Computed values

ordered MnAs0.25P0.75 in No. 187; GGA-PBE; D(EF) 0.663 states/eV per atom; near-EF spin polarization -25.06 %; highest spin moment of any atom 2.282 μB